[B3LYP-D4/C-PCM with no outer waters] water-solvated [InF3(H2O)4] complex, heptacoordinate PBP geometry, S = 0: max. harmonic vib. freq. = 3821 cm^-1
[DFT (PBEsol)] Al (space group Fm-3m), Hf on Al's site at the 1/2⟨110⟩ 60° dislocation, Burgers vector 1/2⟨110⟩, line along ⟨110⟩, glide plane (111), one defect per 8.5 Å of line: nearest-neighbor distance of Hf in the bulk = 2.85 angstrom, Lowdin charge of Hf, bulk = -0.04 e